First-principles data

half-Heusler VCoSn [F-43m] / DFT (LDA) / VRH shear modulus G: 63.99 GPa / polycrystalline Young's modulus (Hill): 171.4 GPa / C11: 302.8 GPa / C12: 116.1 GPa / C44: 49.48 GPa
hexagonal PtLaSb [#186] / MACE-MPA-0 (machine-learned potential) / VRH shear modulus G: 33.10 GPa / polycrystalline Young's modulus (Hill): 87.77 GPa / C11: 158.9 GPa / C12: 99.25 GPa / C13: 54.47 GPa / C33: 86.66 GPa
BaAgBiSeS2 [Pm] / DFT-PBEsol / VRH shear modulus G: 22.33 GPa / polycrystalline Young's modulus (Hill): 57.31 GPa / ω_max(Γ) of the simulation cell: 245.1 cm⁻¹ / mixing energy relative to BaAgBiSe3 and BaAgBiS3 in the P21/m structure: 11.66 meV/atom / VRH Poisson's ratio: 0.283 / polycrystalline longitudinal sound velocity: 3.432 km/s
monoclinic ordered SrCaCdAsSb0.5P0.5 [#8] / SevenNet-0+D3(BJ) (machine-learned potential) / VRH shear modulus G: 19.74 GPa / polycrystalline Young's modulus (Hill): 51.83 GPa / ω_max(Γ) of the simulation cell: 224.8 cm⁻¹ / mixing energy relative to SrCaCdAsSb and SrCaCdAsP in the Cmc21 structure: 9.181 meV/atom / VRH Poisson's ratio: 0.313 / polycrystalline longitudinal sound velocity: 3.839 km/s